First-principles data

We ran r2SCAN on Os on 3C-SiC(001) and found that its interfacial energy per unit area (γ$_{int}$) is 2.34 J/m2.

When IrTe2 on ZnO(000-1) is calculated with r2SCAN, the interfacial energy per unit area (γ$_{int}$) is 1.21 J/m2.

When ZrAg on diamond(001) is calculated with r2SCAN, the interfacial energy per unit area (γ$_{int}$) is 2.11 J/m2.

When YNi on Ge(110) is calculated with r2SCAN, the interfacial energy per unit area (γ$_{int}$) is -1.40 J/m2.

When TaPd$_3$ on GaN(0001) is calculated with r2SCAN, the interfacial energy per unit area (γ$_{int}$) is 1.74 J/m2.

We ran r2SCAN on Zn on CdTe(110) and found that its interfacial energy per unit area (γ$_{int}$) is 0.41 J/m2.

We ran r2SCAN on Pt$_7$Cu on AlGaN$_2$(0001) and found that its interfacial energy per unit area (γ$_{int}$) is -0.12 J/m2.

We ran r2SCAN on ReB$_2$ on AlAs(001) and found that its interfacial energy per unit area (γ$_{int}$) is 3.03 J/m2.

When NbPtSi on 4H-SiC(0001) is calculated with r2SCAN, the interfacial energy per unit area (γ$_{int}$) is 1.95 J/m2.

We ran r2SCAN on YPt$_3$ on 3C-SiC(001) and found that its interfacial energy per unit area (γ$_{int}$) is 0.34 J/m2.

We ran r2SCAN on Zr$_2$Si on Si(111), with segregated Ca and found that its interfacial energy per unit area (γ$_{int}$) is 0.50 J/m2.

When NiGa on Si(001) is calculated with r2SCAN, the interfacial energy per unit area (γ$_{int}$) is 0.52 J/m2.

We ran r2SCAN on Cu2Sb on 3C-SiC(001) and found that its interfacial energy per unit area (γ$_{int}$) is 1.67 J/m2.

We ran r2SCAN on TiSb$_2$ on 4H-SiC(000$\bar{1}$) and found that its interfacial energy per unit area (γ$_{int}$) is 1.80 J/m2.

We ran r2SCAN on HfPd$_3$ on O-terminated diamond(001) and found that its interfacial energy per unit area (γ$_{int}$) is -1.74 J/m2.

When RuO$_2$ on Si(111) is calculated with r2SCAN, the interfacial energy per unit area (γ$_{int}$) is -5.35 J/m2.